O vacancy with added N near the interface of SiO2 on Si0.75Ge0.25(001) strained to Si, depth in Si0.75Ge0.25 = 0.3 Å, relative to interface 1; HSE06 hybrid DFT (remark: one site in one model; shallow levels aren't counted; the defect moves or rebonds away from this site); stable charge state at the VBM of Si0.75Ge0.25 1 e; favored charge state under n-type-limit conditions, E_F = E_C of Si0.75Ge0.25 -1 e